At the MACE-MPA-0 (machine-learned potential) level, trirutile Ta2ZnO6 shows a shear modulus (Hill average) of 83.46 GPa, a Young's modulus (Hill average) of 217.1 GPa, an elastic constant C11 of 234.6 GPa, an elastic constant C12 of 142.1 GPa, an elastic constant C13 of 133.9 GPa and an elastic constant C33 of 375.1 GPa. According to SevenNet-0 (machine-learned potential), AlCuSeS (space group Cc) has a shear modulus (Hill average) of 25.64 GPa, a Young's modulus (Hill average) of 68.37 GPa, a highest zone-centre vibration of the computed cell of 388.1 cm⁻¹, an energy of mixing from CuAlSe2 and CuAlS2 in the I-42d structure of 6.829 meV/atom, a Poisson's ratio (Hill average) of 0.333 and a longitudinal speed of sound in a polycrystal of 4.995 km/s. At the PET-OMAD-S (machine-learned potential) level, Ti3TaC2N2 (space group I4/mmm) shows a shear modulus (Hill average) of 169.2 GPa, a Young's modulus (Hill average) of 415.7 GPa, an elastic constant C11 of 569.1 GPa, an elastic constant C12 of 95.05 GPa, an elastic constant C13 of 101.3 GPa and an elastic constant C33 of 564.5 GPa. At the SevenNet-0 (machine-learned potential) level, barium silver selenide (Ba2Ag2Se3) (space group C2/m) shows a shear modulus (Hill average) of 14.27 GPa, a Young's modulus (Hill average) of 37.91 GPa, a Poisson's ratio (Hill average) of 0.328, a longitudinal speed of sound in a polycrystal of 3.079 km/s, a transverse speed of sound in a polycrystal of 1.558 km/s and an elastic Debye temperature of 168.6 K.